We ran GGA-PBEsol on ordered ZnSe0.875Te0.125 [#160] (+1.5% strain along [0001], no Poisson relaxation) (remark: doubtful: the gap is so narrow that the bands may be inverted) and found that its harmonic average of the effective mass of holes over crystal directions is 0.252 mₑ.
We ran GFN1-xTB (tight binding) on TiO2-II [#60] (-2% [010] uniaxial strain) and found that its harmonic average of the effective mass of holes over crystal directions is 1.006 mₑ, its ΔE vs. the undeformed cell is 2.144 meV/atom and its stress along the uniaxial loading direction (positive for tension) is -3.777 GPa. When unstrained TiO2 (anatase, I41/amd) is measured, the hole mass is 0.8 m_e.
We ran GGA-PBE on SrTaSbO6 [#216] (in the CaTaSbO6 lattice) (remark: doubtful) and found that its harmonic average of the effective mass of holes over crystal directions is 1.526 mₑ.
When Pb2P2S7 [#5] is calculated with GGA-PBEsol, the harmonic average of the effective mass of holes over crystal directions is 1.121 mₑ.
When Na3GaF6 [#225] is calculated with SCAN (remark: doubtful), the harmonic average of the effective mass of holes over crystal directions is 3.254 mₑ.
We ran r²SCAN+rVV10 on TiSnS3Se [#156] (remark: doubtful: the gap is so narrow that the bands may be inverted) and found that its harmonic average of the effective mass of holes over crystal directions is 0.175 mₑ.
We ran PBEsol+D3(BJ) on MgZn2O3 [#36] (-3% [010] uniaxial strain) (remark: doubtful) and found that its harmonic average of the effective mass of holes over crystal directions is 0.803 mₑ.
We ran GGA-PBE on Sn2SiGeO8 [Immm] (+3% biaxial strain in the (001) plane, other dimensions held) and found that its harmonic average of the effective mass of holes over crystal directions is 1.459 mₑ, its ΔE vs. the undeformed cell is 32.92 meV/atom and its average of the two in-plane principal stresses (tension taken as positive) is 15.65 GPa.